DFT results

- HgCdSeTe (space group R3m): r2SCAN atomic volume 32.4 Å³ per atom
- C6Cl6 (space group P2_1/c): LDA atomic volume 16.6 Å³ per atom